First-principles data

HSE06@PBE run on ordered Zn2Ge0.5Si0.5O4 (I-4), +0.75% axial strain in the [001] direction finished: computed band gap Eg = 4.27 eV